Simulation summary

We ran r2SCAN meta-GGA on cubic Lu3Ga5O12 (LuGG) in Ia-3d and found that its volume per atom is 11.3 Å^3/atom.
We ran r2SCAN+U on monoclinic Na14Cu7Ti5Sn2O28 in C2/m and found that its volume per atom is 10.8 Å^3/atom.